Calculated properties

CsNaTiO3 (cesium sodium titanium oxide) (Cmcm, no. 63); r²SCAN+rVV10; heat of formation: -2.7 eV per atom
InV3O9 (indium vanadium oxide) (C2/c, no. 15); r²SCAN+U; heat of formation: -2.3 eV per atom
Hf6C5O (C2/m, no. 12); r²SCAN; heat of formation: -1.4 eV per atom
hexagonal Na3P (P63/mmc); r²SCAN; heat of formation: -0.5 eV per atom [experiment: formation enthalpy = -32 kcal/mol, or -0.347 eV/atom (Na3As type)]
Mn4Co5Ga intermetallic (R-3m, no. 166); r²SCAN; heat of formation: -0.2 eV per atom
La3ZnGaGe4 (lanthanum zinc gallium germanide) (Cm, no. 8); r²SCAN; heat of formation: -0.8 eV per atom
Mg5Rh2 intermetallic (P6_3/mmc, no. 194); GGA-PBEsol; heat of formation: -0.3 eV per atom
spinel cadmium iron oxide; r²SCAN+U; heat of formation: -1.6 eV per atom [experiment: formation enthalpy = -1065 kJ/mol (298 K)]
Ba3SeO6 (C2/m, no. 12); HSEsol; heat of formation: -2.2 eV per atom
TlLuO3 (thallium lutetium oxide) (P6_3cm, no. 185); HSE; heat of formation: -2.1 eV per atom
Cs5AgTi6Se27 (cesium silver titanium selenide) (P31c, no. 159); r²SCAN+rVV10; heat of formation: -1.0 eV per atom
rutile-type zirconium oxide (P4_2/mnm, no. 136); HSE; heat of formation: -3.5 eV per atom [experiment: ZrO2 (phase not stated): formation enthalpy = -259 kcal/mol (298 K)]
CdZn3Se4 (P-43m); HSEsol; heat of formation: -0.8 eV per atom
Ga4V2O9 (gallium vanadium oxide) (P-3c1, no. 165); r²SCAN+U; heat of formation: -2.3 eV per atom
Y3MgO (yttrium magnesium oxide) (Pm-3m, no. 221); r²SCAN; heat of formation: -1.3 eV per atom
HfMoAl6 intermetallic (P4/mmm, no. 123); r²SCAN; heat of formation: -0.4 eV per atom
RbAg3Al2 (Cmcm); r²SCAN; heat of formation: -0.1 eV per atom
FeCo3Al2 intermetallic (P4/mmm, no. 123); revTPSS; heat of formation: -0.4 eV per atom
Ti4CO5 (C2/m, no. 12); r²SCAN; heat of formation: -2.8 eV per atom
strontium tetraborate (Pmn2_1, no. 31); r²SCAN0; heat of formation: -2.9 eV per atom [experiment: formation enthalpy = -3332.6 kJ/mol (orthorhombic, 298 K)]
CsBa2Bi2O7 (cesium barium bismuth oxide) (I4mm, no. 107); r²SCAN; heat of formation: -1.9 eV per atom
chromium metal (Im-3m, no. 229); r²SCAN; heat of formation: 0.0 eV per atom
Zn2BeO3 (zinc beryllium oxide) (Imm2, no. 44); r²SCAN+rVV10; heat of formation: -2.1 eV per atom
KBiCu2S3 (potassium bismuth copper sulfide) (P-1, no. 2); r²SCAN+rVV10; heat of formation: -0.6 eV per atom
CuZn2GaS4 (I-4); HSE; heat of formation: -0.8 eV per atom
L12 MnPt3 (Pm-3m, no. 221); r²SCAN; heat of formation: -0.5 eV per atom
CuInTeS (I2_12_12_1, no. 24); HSE; heat of formation: -0.5 eV per atom
Cs2NiCl5 (cesium nickel chloride) (P4/mmm, no. 123); r²SCANh; heat of formation: -1.6 eV per atom
defect chalcopyrite mercury gallium sulfide; r²SCAN; heat of formation: -0.7 eV per atom
NbGeSb (P4/nmm, no. 129); r²SCAN; heat of formation: -0.4 eV per atom
Co3Ni5 intermetallic (P2/m, no. 10); r²SCAN; heat of formation: 0.0 eV per atom